crystal, symmetry, functional, result
Rh2Y3Sb3(041) surface, "Cmcm, orthorhombic", r²SCAN, work function 3.27 eV
In2TeS2, "I41md, tetragonal", r²SCAN+rVV10, volume 31.0 Å³/atom